amorphous InGaZnO4 of low density (4.75 g/cm³), O atom (of a hydroxyl; neighbours Ga at 1.89 Å (which has 4 O), Zn at 2.02 Å (4 O); H at 0.966 Å; 0.97 Å from the defect) at an O vacancy holding two H (charge +2; as one H on metal and a hydroxyl; the missing O was bonded to 2 In and 1 Zn; nearest metals In at 2.0 Å, Zn at 2.5 Å, Zn at 2.8 Å, Zn at 3.7 Å and Ga at 4.0 Å)
functional: r2SCAN ΔSCF
remark: a learned potential made the glass; includes a lasting rearrangement of the glass; without the cell's charged background, about 0.2 eV higher per unit of positive charge
O 1s XPS binding energy shift vs. the mean over O atoms in the defect-free film: 1.91 eV